First-principles data

wurtzite-stannite CdCu2SiSe4, point defect N(Se), site 2a at 0 0.29 0.16 | r²SCAN with HSE06 band edges (remark: further charges may be stable) | acceptor ionization energy (0/-1): 0.39 eV | trap depth E_c − E_t (0/-1): 1.18 eV
celestine (strontium sulphate) (Pnma, #62), point defect V(O), site 8d at 0.08 0.02 0.81 | HSE06 (remark: further charges may be stable) | trap level E_t − E_v (+2/0): 2.41 eV | trap depth E_c − E_t (+2/0): 5.68 eV